1. Cl solute at the Σ5(210)[001] STGB in fcc Cu, Cu-site substitution, d = 1.1 Å from the GB plane, GB area per solute 0.86 nm²: r2SCAN (remark: this method missed its lab check) segregation energy from a substitutional site in bulk Cu (negative if bound) -1.20 eV
2. Ag segregant at the O-terminated Cu(111)/SiO2(0001) coincidence interface (SiO2 as α-quartz), Γ = 1/0.66 atoms/nm², 4:1 interface supercell, twisted by 0°, SiO2 lattice strained 2.8% and 2.8%: r2SCAN (remark: not checked against measurements; an idealized interface, with no sites tried inside the SiO2) segregation energy from a substitutional site in bulk Cu (negative if bound) (most stable site) -0.31 eV